An In atom (neighbours O at 2.09, 2.17, 2.25, 2.26 and 2.50 Å; nearest metal Zn at 3.22 Å; 2.15 Å from the defect) with the most spin in its sphere at an O vacancy holding one H (charge 0; as H on metal; the missing O was bonded to 2 In, 1 Ga and 1 Zn; nearest metals In at 1.9 Å, In at 2.1 Å, Zn at 2.2 Å, Ga at 3.3 Å and Ga at 3.4 Å) in amorphous InGaZnO4 was studied in r2SCAN (remark: not checked against measurements; a learned potential made the glass; it may ionize in a larger cell; this method's Ga and In couplings were 30 to 70% too small in two measured radicals; the isotropic part lacks core polarization; this form is never the stable one in HSE06), where its ¹¹⁵In isotropic hyperfine coupling constant equals 3571 MHz, its ¹¹⁵In hyperfine coupling tensor principal component (smallest in magnitude) equals 3493 MHz, its ¹¹⁵In HFCC (intermediate-magnitude principal component) equals 3494 MHz and its strongest principal hyperfine coupling to the indium-115 nucleus equals 3725 MHz.